Computed values

C4H4BrCsN2O3 (space group P21/c)
functional: r2SCAN+rVV10
mean Bader charge (Cs): 0.89 e
mean Bader charge (C): 1.25 e
mean Bader charge (O): -1.24 e
mean Bader charge (N): -1.34 e
mean Bader charge (H): 0.32 e
mean Bader charge (Br): -0.77 e

CsAsP2O8 (space group P-3)
functional: DFT-r2SCAN
mean Bader charge (Cs): 0.92 e
mean Bader charge (As): 3.06 e
mean Bader charge (P): 3.88 e
mean Bader charge (O): -1.47 e

K2TlGaF6 (space group R-3)
functional: DFT-r2SCAN
mean Bader charge (K): 0.90 e
mean Bader charge (Tl): 0.88 e
mean Bader charge (Ga): 2.18 e
mean Bader charge (F): -0.81 e

V2CoNi9 (space group P4/mmm)
functional: DFT-r2SCAN
mean Bader charge (V): 1.16 e
mean Bader charge (Co): 0.26 e
mean Bader charge (Ni): -0.29 e